Computed values

Task: estimate the r2SCAN result for orthorhombic Re3CoB3 (space group #63).
Answer: calculated bandgap 0.00 eV

Task: estimate the r2SCAN result for orthorhombic Ni6SnSb (space group #25).
Answer: formation energy per atom -0.11 eV/atom

Q: What does HSE06 give for hexagonal ordered In0.5Ga0.5Se (space group #186)?
A: The calculated bandgap is 1.31 eV.

Q: What does r2SCAN give for a Vac_O[0] center in trigonal Ag7Zr4O12 (space group #157) (O-rich regime)?
A: The E_form is 0.90 eV.

Task: estimate the the study of adsorption in HSE06 (starting from r2SCAN+rVV10's structures) result for the wolframite-type nickel molybdate (010) surface (slab: large).
Answer: CO adsorption energy (HSE06) -0.40 eV

Q: What does r2SCAN give for tetragonal NaPaPd6 (space group #123)?
A: The modulus of rigidity is 54 GPa and the elastic modulus is 143 GPa.

Task: estimate the HSE06 result for zircon-type NbBO4.
Answer: magnetization M 0.00 μB/atom

Q: What does r2SCAN give for orthorhombic BaLaY4O8 (space group #26)?
A: The magnetization M is 0.00 μB/atom.